PBEsol gives the Ga_{Si} defect in MgRuRhSi (F-43m, no. 216) (1 in 8) a substitution energy E_sub of 0.99 eV.
r2SCAN gives the Cu_{Pd} defect in MgHfPd₂ (P6₃/mmc, no. 194) (1 in 16) a substitution energy E_sub of 1.09 eV.
PBEsol predicts that the Bi_{Sn} defect in Ag₂CuSnS₄ (I-4, no. 82) (1 in 4) has a substitution energy E_sub of 1.01 eV.
r2SCAN gives the Hf_{Ta} defect (site 3 of 4) in Ta₄NbN₅ (Cm, no. 8) (1 in 12) (remark: doubtful) a substitution energy E_sub of -0.15 eV.
HSE06 gives the Mn_{Ti} defect in TiRu₃RhAl₃ (P4mm, no. 99) (1 in 4) (remark: doubtful) a substitution energy E_sub of 1.86 eV.
HSE06 predicts that the Ni_{Ta} defect in wolframite-type gallium orthotantalate (P2/c, no. 13) (1 in 4) (remark: doubtful: it includes the strain energy of another functional's geometry) has a substitution energy E_sub of 11.07 eV.
HSE06 gives the Pb_{Ge} defect (site 1 of 3) in Sn₄Ge₃Si₃ (Cm, no. 8) (1 in 9) (remark: doubtful: it includes the strain energy of another functional's geometry) a substitution energy E_sub of 0.27 eV.
r2SCAN gives the Zn_{Ga} defect (site 3 of 7) in Mg₃Ga₁₃ (Amm2, no. 38) (1 in 26) a substitution energy E_sub of 0.03 eV.
HSE06 gives Gd substituting for Cd in rock-salt CdS (Fm-3m) (1 in 16) (remark: doubtful: it includes the strain energy of another functional's geometry) a substitution energy E_sub of -3.59 eV.
r2SCAN+rVV10 predicts that the Li_{Hf} defect in AlB2-type hafnium diboride (1 in 8) has a substitution energy E_sub of 3.29 eV.
r2SCAN gives the Si_{C} defect in CrHfCN (P4/mmm, no. 123) (1 in 8) (remark: doubtful: it includes the strain energy of another functional's geometry) a substitution energy E_sub of 4.43 eV.
r2SCAN+rVV10 predicts that the Pb_{Te} defect in h-gallium monotelluride (1 in 16) (remark: doubtful) has a substitution energy E_sub of 2.29 eV.
HSE06 predicts that the Pb_{Cu} defect (site 1 of 2) in Cu₃AsS₄ (I-42m, no. 121) (1 in 15) (remark: doubtful: it includes the strain energy of another functional's geometry) has a substitution energy E_sub of 1.56 eV.
r2SCAN+rVV10 predicts that the Fe_{Ti} defect (site 2 of 2) in D024 TiPd₃ (P6₃/mmc, no. 194) (1 in 12) has a substitution energy E_sub of 1.74 eV.
MACE-MPA-0 (machine-learned potential) predicts that the Zn_{Pt} defect in Ti₆PtSn (Pm-3, no. 200) (1 in 4) has a substitution energy E_sub of 2.42 eV.
PET-OMAD-S (machine-learned potential) predicts that the Zn_{Ga} defect in InGaS₃ (P6₁, no. 169) (1 in 6) has a substitution energy E_sub of 0.89 eV.
r2SCAN+SOC gives the Ag_{Mg} defect in MgNiIn₅ (P4/mmm, no. 123) (1 in 4) a substitution energy E_sub of 0.53 eV.
r2SCAN+D3(BJ) gives the Pb_{Bi} defect in BiTeSe₄ (P-1, no. 2) (1 in 6) a substitution energy E_sub of 0.10 eV.
r2SCAN gives the Te_{P} defect in In₂Al₃PAs₄ (P1, no. 1) (1 in 4) a substitution energy E_sub of 1.41 eV.
PBEsol gives Mn substituting for Ni (5-fold site) in La2Ni3ZnSi4 (C222) (1 in 9) a substitution energy E_sub of 1.42 eV.
MACE-MPA-0 (machine-learned potential) predicts that the As_{Bi} defect in indium monobismuthide (InBi) (P4/nmm, no. 129) (1 in 16) has a substitution energy E_sub of 0.06 eV.
PET-OMat-S (machine-learned potential) gives the W_{Cu} defect in chalcopyrite copper aluminium ditelluride (1 in 8) a substitution energy E_sub of 4.66 eV.
OFR2 gives Se substituting for Al in NiAs-type AlAs (P63/mmc) (1 in 18) (remark: doubtful: it includes the strain energy of another functional's geometry) a substitution energy E_sub of 1.79 eV.
r2SCAN predicts that the Sb_{Sn} defect (site 2 of 3) in CaPd₆Sn₆ (C2/m, no. 12) (1 in 12) has a substitution energy E_sub of 0.28 eV.
r2SCAN gives the Hf_{Zr} defect in K₂Li₂ZrTe₄ (C2, no. 5) (1 in 4) a substitution energy E_sub of 0.17 eV.
AM05 gives the Ag_{Zn} defect (site 1 of 3) in zinc monoselenide (ZnSe) (R3m, no. 160) (1 in 12) (remark: doubtful: it includes the strain energy of another functional's geometry) a substitution energy E_sub of 1.85 eV.
r2SCAN gives the Eu_{Sr} defect in Ba₂SrIn (P4/mmm, no. 123) (1 in 8) a substitution energy E_sub of 0.20 eV.
HSE06 predicts that the Ga_{Si} defect (6-fold site) in Zr₂Ni₁₂Si₇ (P-3, no. 147) (1 in 14) has a substitution energy E_sub of 0.17 eV.
HSE06 predicts that the Se_{W} defect in barium tungsten oxide (BaWO₄) (C2/c, no. 15) (1 in 4) (remark: doubtful) has a substitution energy E_sub of 5.73 eV.
SCAN+rVV10 gives the Bi_{Mn} defect in NaCl-type manganese mononitride (1 in 16) (remark: not the ground state; doubtful: it includes the strain energy of another functional's geometry) a substitution energy E_sub of 5.69 eV.
PBEsol gives Sb substituting for Si in monoclinic Cu2SiS3 (Cc) (1 in 6) a substitution energy E_sub of 2.01 eV.
PBEsol gives the In_{Ge} defect (next to 1 Ge and 4 Rh) in Y₂IrRh₃Ge₄ (C222, no. 21) (1 in 12) a substitution energy E_sub of 1.38 eV.